Calculations on the gas-phase ligand exchange MoH(O)2Cl + SiH4 → MoH2(O)2 + SiH3Cl with ωB97X-D3(BJ) yield a length of the newly formed Mo–H bond in the first product of 1.72 Å, a Mayer bond order of the new Mo-H bond in the first product of 0.94, a Hirshfeld atomic charge of molybdenum in product 1 of 0.86 e, a length of the newly formed Si–Cl bond in the second product of 2.05 Å, a Mayer's bond order for the new silicon-chlorine bond in the second-listed product of 1.13 and a Si Hirshfeld charge (product 2) of 0.34 e.